r2SCAN run on Rb2CaP4O12 [I-4, tetragonal] finished: E_form = -2.58 eV per atom
r2SCAN run on CoIr5 [Amm2, orthorhombic] finished: per-atom electron population of the occupied Co(3d) states = 7.6, cobalt 3d band centre (filled states only, Fermi level at zero) = -2.95 eV, per-atom electron population of the occupied Ir(5d) states = 7.9, iridium 5d band centre (filled states only, Fermi level at zero) = -4.04 eV
r2SCAN run on La4AgIn3 [P4/mmm] finished: average atomic basin volume of lanthanum from Bader analysis = 26.1 Å3, average atomic basin volume of silver from Bader analysis = 30.1 Å3, average atomic basin volume of indium from Bader analysis = 35.4 Å3
r2SCAN+rVV10 run on Ga2Se5 [C2/m] finished: 46 component of the elastic stiffness tensor in Voigt notation = -1.3 GPa